First-principles data

Q: What does ωB97M-V/C-PCM//B3LYP-D4 give for the aqueous cleavage of the Si-O bond of Si(CH3)3-OSi(OH)3 (a cluster model of a silylated oxide or low-k film) by water (helped by HF) (direct reaction in 1 M etchant without forming an adduct, 3 extra explicit solvent waters) (remark: this method missed its lab check; the change with temperature is unreliable)?
A: The log10 of the reaction rate per bond in 1/s from the Eyring equation at 80 °C with 1 M etchant is -6.3.

Q: What does r2SCAN-D4/SMD//B3LYP-D4 give for the oxidation of GeH(SiH3)2–SiH3 (SiGe model cluster) at the Ge–Si bond by CH3COOOH(aq) (oxidation in a single elementary step, 1 molar etchant, 3 more waters included explicitly) (remark: this method missed its lab check; the change with temperature is unreliable; ωB97M-V's barriers for Ge and SiGe are far above those from measured etch rates)?
A: The log10 of the reaction rate per bond in 1/s from the Eyring equation at 80 °C with 1 M etchant is 0.6.

Q: What does r2SCAN-D4/SMD//B3LYP-D4 give for the aqueous cleavage of the Ge-Si bond of Ge(OSiH3)2(SiH3)-SiH3 (a cluster model of SiGe under its native oxide) by OH⁻ (3 further explicit waters, etchant at 1 mol/L, associative path) (remark: this method missed its lab check; the change with temperature is unreliable; rough, as its top isn't a saddle; ωB97M-V's barriers for Ge and SiGe are far above those from measured etch rates)?
A: The log10 of the reaction rate per bond in 1/s from the Eyring equation at 80 °C with 1 M etchant is 0.7.

Task: estimate the LC-ωPBE-D3(BJ)/SMD//B3LYP-D4 result for the aqueous cleavage of the Si-Sn bond of SiH3-SnH3 (a cluster model of SiGeSn) by HF2⁻ (3 further explicit waters, etchant at 1 mol/L, associative path) (remark: this method missed its lab check; the change with temperature is unreliable).
Answer: log10 of the reaction rate per bond in 1/s from the Eyring equation at 80 °C with 1 M etchant 0.9

Q: What does LC-ωPBE-D3(BJ)/SMD//B3LYP-D4 give for the aqueous oxidation of the Si-Si bond of Si(SiH3)(OH)2-SiH3 (a cluster model of silicon) by H2O2 with H3O⁺ (3 further explicit waters, etchant at 1 mol/L, its parts already together, multistep oxidation) (remark: this method missed its lab check; the change with temperature is unreliable)?
A: The log10 of the Eyring rate constant per bond (s⁻¹) at 80 °C and 1 M preassociated etchant is -4.5.

Task: estimate the DLPNO-CCSD(T)/CBS//B3LYP-D4 plus ωB97M-V/SMD solvation result for Si-O scission by HO2⁻(aq) (no O-O scission in the anion, SiO2 modeled as the cluster Si(OH)2F-OSiH3) (associative pathway, 3 additional explicit waters, etchant concentration 1 mol/L) (remark: this method missed its lab check; the change with temperature is unreliable).
Answer: log10 of the reaction rate per bond in 1/s from the Eyring equation at 80 °C with 1 M etchant 1.9

Task: estimate the r2SCAN-D4/SMD//B3LYP-D4 result for cleavage of the Si–C bond in Si(OSiH3)(OH)2-CH3, a molecular model of low-k organosilicate glass, by aqueous HF (associative pathway, 3 additional explicit waters, etchant concentration 1 mol/L) (remark: this method missed its lab check; the change with temperature is unreliable).
Answer: log10 of the reaction rate per bond in 1/s from the Eyring equation at 80 °C with 1 M etchant -10.3

Task: estimate the PBE0-D3(BJ)/SMD//B3LYP-D4 result for H3O⁺-mediated In–N bond hydrolysis in In(OH)2(H2O)–NH2 (InN cluster model) in aqueous solution (hydrolytic pathway, 1 M etchant, 3 added explicit waters) (remark: this method missed its lab check; the change with temperature is unreliable; the metal has fewer neighbors than in many solids, so may react far more easily than its film; the metal may hold too few waters; ωB97M-V's barriers on metals are below measured ones).
Answer: log10 of the reaction rate per bond in 1/s from the Eyring equation at 80 °C with 1 M etchant 4.8 and log10 of the reaction rate per bond in 1/s from the Eyring equation at 160 °C with 1 M etchant 6.4

Q: What does LC-ωPBE-D3(BJ)/SMD//B3LYP-D4 give for the aqueous scission of the scandium–nitrogen bond in Sc(OH)2(H2O)-NHSc(OH)2(H2O) (a molecular model for ScN) by HF in the presence of H3O⁺ (3 additional explicit water molecules, 1 M preassociated etchant, incoming ligand binds to the metal first) (remark: this method missed its lab check; the change with temperature is unreliable; rough, as its top isn't a saddle; the metal has fewer neighbors than in many solids, so may react far more easily than its film; the metal may hold too few waters; ωB97M-V's barriers on metals are below measured ones; forms with a further bridge, which can be much lower, were left out)?
A: The log10 of the Eyring rate constant per bond (s⁻¹) at 80 °C and 1 M preassociated etchant is 2.4.

Task: estimate the ωB97M-V/C-PCM//B3LYP-D4 result for the HF-mediated splitting of the Hf–O bond in the Hf(OH)3-OSi(OH)3 cluster model of hafnium silicate in aqueous media (3 additional explicit waters, etchant concentration 1 mol/L, via initial coordination of the entering group to the metal) (remark: this method missed its lab check; the change with temperature is unreliable; the metal has fewer neighbors than in many solids, so may react far more easily than its film; the metal may hold too few waters; ωB97M-V's barriers on metals are below measured ones; forms with a further bridge, which can be much lower, were left out).
Answer: log10 of the reaction rate per bond in 1/s from the Eyring equation at 80 °C with 1 M etchant 1.7

Task: estimate the LC-ωPBE-D3(BJ)/SMD//B3LYP-D4 result for the aqueous cleavage of the In-O bond of In(OH)2(H2O)-OSn(OH)3 (a cluster model of an oxide of In, Ga, Zn or Sn, such as IGZO or ITO) by HF (3 additional explicit waters, etchant concentration 1 mol/L, via initial coordination of the entering group to the metal) (remark: this method missed its lab check; the change with temperature is unreliable; the metal has fewer neighbors than in many solids, so may react far more easily than its film; the metal may hold too few waters; ωB97M-V's barriers on metals are below measured ones; forms with a further bridge, which can be much lower, were left out).
Answer: log10 of the reaction rate per bond in 1/s from the Eyring equation at 80 °C with 1 M etchant 5.2

Task: estimate the LC-ωPBE-D3(BJ)/SMD//B3LYP-D4 result for the aqueous cleavage of the Si-H bond of Si(GeH3)2F-H (a cluster model of SiGe) by F⁻ (3 further explicit waters, etchant at 1 mol/L, associative path) (remark: this method missed its lab check; the change with temperature is unreliable).
Answer: log10 of the reaction rate per bond in 1/s from the Eyring equation at 80 °C with 1 M etchant -4.2

Task: estimate the r2SCAN-D4/SMD//B3LYP-D4 result for the NH2O⁻-induced splitting of the Si–N bond of the water-solvated silicon nitride cluster Si(NH2)3-NHSiH3 (associative pathway, 3 additional explicit waters, etchant concentration 1 mol/L) (remark: this method missed its lab check; the change with temperature is unreliable; ωB97M-V's Si-N barriers are far below those from measured etch rates).
Answer: log10 of the reaction rate per bond in 1/s from the Eyring equation at 80 °C with 1 M etchant 2.9

Q: What does ωB97M-V/C-PCM//B3LYP-D4 give for OH⁻-induced splitting of VO(OH)2-OVO(OH)2 (V2O5 model cluster) at its V–O bond under aqueous conditions (hydrolytic pathway, 1 M etchant, 3 added explicit waters) (remark: this method missed its lab check; the change with temperature is unreliable; the metal has fewer neighbors than in many solids, so may react far more easily than its film; the metal may hold too few waters; ωB97M-V's barriers on metals are below measured ones; forms with a further bridge, which can be much lower, were left out)?
A: The log10 of the reaction rate per bond in 1/s from the Eyring equation at 80 °C with 1 M etchant is 7.7.

Q: What does r2SCAN-D4/SMD//B3LYP-D4 give for the aqueous cleavage of the Si-N bond of SiF3-NHSiH3 (a cluster model of silicon nitride) by water (helped by acetic acid) (associative pathway, 3 additional explicit waters, etchant concentration 1 mol/L) (remark: this method missed its lab check; the change with temperature is unreliable; ωB97M-V's Si-N barriers are far below those from measured etch rates)?
A: The log10 of the reaction rate per bond in 1/s from the Eyring equation at 80 °C with 1 M etchant is 7.7.

Task: estimate the r2SCAN-D4/SMD//B3LYP-D4 result for Si–Cl bond cleavage by F⁻ in Si(SiH3)3–Cl (a cluster model of halogen-etched silicon) in aqueous solution (associative pathway, 3 additional explicit waters, etchant concentration 1 mol/L) (remark: this method missed its lab check; the change with temperature is unreliable; rough, as its top isn't a saddle).
Answer: log10 of the reaction rate per bond in 1/s from the Eyring equation at 80 °C with 1 M etchant 6.4

Q: What does r2SCAN-D4/SMD//B3LYP-D4 give for the aqueous cleavage of the Ga-O bond of Ga(OH)2(H2O)-OIn(OH)2(H2O) (a cluster model of an oxide of In, Ga, Zn or Sn, such as IGZO or ITO) by H2O2 (keeping its O-O bond) (3 further explicit waters, etchant at 1 mol/L, a path on which the metal first binds the new group) (remark: this method missed its lab check; the change with temperature is unreliable; the metal has fewer neighbors than in many solids, so may react far more easily than its film; the metal may hold too few waters; ωB97M-V's barriers on metals are below measured ones; forms with a further bridge, which can be much lower, were left out)?
A: The log10 of the reaction rate per bond in 1/s from the Eyring equation at 80 °C with 1 M etchant is 7.7.

Task: estimate the r2SCAN-D4/SMD//B3LYP-D4 result for the aqueous cleavage of the Si-O bond of Si(OSiH3)(CH3)2-OSiH3 (a cluster model of a low-k organosilicate) by water (helped by H3PO4) (3 further explicit waters, etchant at 1 mol/L, direct path with no adduct) (remark: this method missed its lab check; the change with temperature is unreliable).
Answer: log10 of the reaction rate per bond in 1/s from the Eyring equation at 80 °C with 1 M etchant -3.6 and log10 of the reaction rate per bond in 1/s from the Eyring equation at 160 °C with 1 M etchant -2.4

Task: estimate the PBE0-D3(BJ)/SMD//B3LYP-D4 result for the H2PO4⁻-induced splitting of the Si–N bond of the water-solvated silicon nitride cluster Si(NH2)3-NHSiH3 (associative pathway, 3 additional explicit waters, etchant concentration 1 mol/L) (remark: this method missed its lab check; the change with temperature is unreliable; probably overstates the barrier, as another protonated group would leave first; ωB97M-V's Si-N barriers are far below those from measured etch rates).
Answer: log10 of the reaction rate per bond in 1/s from the Eyring equation at 80 °C with 1 M etchant 5.8 and log10 of the reaction rate per bond in 1/s from the Eyring equation at 160 °C with 1 M etchant 6.1

Q: What does LC-ωPBE-D3(BJ)/SMD//B3LYP-D4 give for HF-induced Si–H bond breaking in the SiGe model cluster Si(GeH3)(SiH3)2–H in water (associative pathway, 3 additional explicit waters, etchant concentration 1 mol/L) (remark: this method missed its lab check; the change with temperature is unreliable)?
A: The log10 of the reaction rate per bond in 1/s from the Eyring equation at 80 °C with 1 M etchant is -2.1.

Q: What does LC-ωPBE-D3(BJ)/SMD//B3LYP-D4 give for the HF2⁻-induced splitting of the Si–N bond of the water-solvated silicon nitride cluster Si(NHSiH3)2(NH2)-NHSiH3 (associative pathway, 3 additional explicit waters, etchant concentration 1 mol/L) (remark: this method missed its lab check; the change with temperature is unreliable; probably overstates the barrier, as another protonated group would leave first; ωB97M-V's Si-N barriers are far below those from measured etch rates)?
A: The log10 of the reaction rate per bond in 1/s from the Eyring equation at 80 °C with 1 M etchant is 1.8.

Task: estimate the PBE0-D3(BJ)/SMD//B3LYP-D4 result for the wet-etch step in which aqueous HF2⁻ breaks the Si-O bond of the SiGe oxide model SiF3-OGe(OH)3 (associative pathway, 3 additional explicit waters, etchant concentration 1 mol/L) (remark: this method missed its lab check; the change with temperature is unreliable).
Answer: log10 of the reaction rate per bond in 1/s from the Eyring equation at 80 °C with 1 M etchant 7.9

Q: What does PBE0-D3(BJ)/SMD//B3LYP-D4 give for the aqueous oxidation of the Si-Si bond of SiH-Si at a corner of a ten-atom cage cut from silicon and capped with H, as on a (111) face (a cluster model of silicon) by HO2⁻ (with 3 extra water molecules treated explicitly, 1 mol L⁻¹ etchant, oxidation via a multistep mechanism) (remark: this method missed its lab check; the change with temperature is unreliable)?
A: The log10 of the reaction rate per bond in 1/s from the Eyring equation at 80 °C with 1 M etchant is 5.4.

Task: estimate the ωB97M-V/C-PCM//B3LYP-D4 result for the aqueous cleavage of the Si-N bond of Si(OH)3-N(CH3)2 (a cluster model of SiCN) by HF with H3O⁺ (3 further explicit waters, etchant at 1 mol/L, its parts already together, associative path) (remark: this method missed its lab check; the change with temperature is unreliable; ωB97M-V's Si-N barriers are far below those from measured etch rates).
Answer: log10 of the Eyring rate constant per bond (s⁻¹) at 80 °C and 1 M preassociated etchant 7.2

Task: estimate the DLPNO-CCSD(T)/CBS//B3LYP-D4 plus ωB97M-V/SMD solvation result for hydrolysis of the Si–O bond in the SiO2 cluster model Si(OSiH3)F2-OSiH3 by H2O in aqueous solution (extra explicit H2O: 3, medium: pure water, mechanism: associative) (remark: this method missed its lab check; the change with temperature is unreliable).
Answer: log10 of the pseudo-first-order Eyring rate constant per bond in s⁻¹ at 80 °C in pure water 2.9 and log10 of the pseudo-first-order Eyring rate constant per bond in s⁻¹ at 160 °C in pure water 2.9

Q: What does ωB97M-V/C-PCM//B3LYP-D4 give for the aqueous cleavage of the Ge-Si bond of Ge(GeH3)2(OH)-SiH3 (a cluster model of SiGe) by OH⁻ (3 further explicit waters, etchant at 1 mol/L, associative path) (remark: this method missed its lab check; the change with temperature is unreliable; ωB97M-V's barriers for Ge and SiGe are far above those from measured etch rates)?
A: The log10 of the reaction rate per bond in 1/s from the Eyring equation at 80 °C with 1 M etchant is -1.2.

Task: estimate the LC-ωPBE-D3(BJ)/SMD//B3LYP-D4 result for the neutral aqueous hydrolysis of Si(OH)2F-F at the Si–F bond (extra explicit H2O: 3, medium: pure water, mechanism: associative) (remark: this method missed its lab check; the change with temperature is unreliable).
Answer: log10 of the pseudo-first-order Eyring rate constant per bond in s⁻¹ at 80 °C in pure water 5.0 and log10 of the pseudo-first-order Eyring rate constant per bond in s⁻¹ at 160 °C in pure water 4.8

Q: What does PBE0-D3(BJ)/SMD//B3LYP-D4 give for the aqueous oxidation of the Si-H bond of Si(OH)3-H by H2O2 (3 further explicit waters, etchant at 1 mol/L, multistep oxidation) (remark: this method missed its lab check; the change with temperature is unreliable)?
A: The log10 of the reaction rate per bond in 1/s from the Eyring equation at 80 °C with 1 M etchant is -4.3.

Task: estimate the ωB97M-V/C-PCM//B3LYP-D4 result for Si–C bond cleavage in the SiC or SiCO cluster model Si(OH)3-CH2SiH3 by HF in aqueous solution (1 further explicit water, etchant at 1 mol/L, dissociative path) (remark: this method missed its lab check; the change with temperature is unreliable).
Answer: log10 of the reaction rate per bond in 1/s from the Eyring equation at 80 °C with 1 M etchant -13.2

Q: What does ωB97M-V/C-PCM//B3LYP-D4 give for the aqueous cleavage of the Sn-O bond of Sn(OH)3-OSn(OH)3 (a cluster model of SnO2) by acetic acid (3 further explicit waters, etchant at 1 mol/L, a path on which the metal first binds the new group) (remark: this method missed its lab check; the change with temperature is unreliable; the metal has fewer neighbors than in many solids, so may react far more easily than its film; the metal may hold too few waters; ωB97M-V's barriers on metals are below measured ones; forms with a further bridge, which can be much lower, were left out)?
A: The log10 of the reaction rate per bond in 1/s from the Eyring equation at 80 °C with 1 M etchant is 5.1.

Q: What does PBE0-D3(BJ)/SMD//B3LYP-D4 give for the aqueous-phase Si-Si bond-breaking reaction of OH⁻ with Si(OSiH3)2(SiH3)-SiH3 (a model compound for silicon underneath its native oxide layer) (associative pathway, 3 additional explicit waters, etchant concentration 1 mol/L) (remark: this method missed its lab check; the change with temperature is unreliable; rough, as its top isn't a saddle)?
A: The log10 of the reaction rate per bond in 1/s from the Eyring equation at 80 °C with 1 M etchant is 5.3.

Task: estimate the LC-ωPBE-D3(BJ)/SMD//B3LYP-D4 result for aqueous Si–N bond cleavage by H3PO4 at a Si(NH2)-NH corner site of the Si4(NH)6 cage model of silicon nitride (other corners H-terminated) (direct reaction in 1 M etchant without forming an adduct, 3 extra explicit solvent waters) (remark: this method missed its lab check; the change with temperature is unreliable; ωB97M-V's Si-N barriers are far below those from measured etch rates).
Answer: log10 of the reaction rate per bond in 1/s from the Eyring equation at 80 °C with 1 M etchant 10.2 and log10 of the reaction rate per bond in 1/s from the Eyring equation at 160 °C with 1 M etchant 9.6